Computed values

BaRu2SiP (I4mm), -1% uniaxial strain along [001]; DFT (PBEsol); average DOS within approximately ±0.2 eV of the Fermi level: 0.394 states/eV per atom; strain energy E_s: 0.325 meV atom⁻¹; uniaxial stress (tension positive): -0.618 GPa
pyrite iridium oxide; rSCAN; average DOS within approximately ±0.4 eV of the Fermi level: 0.620 states/eV per atom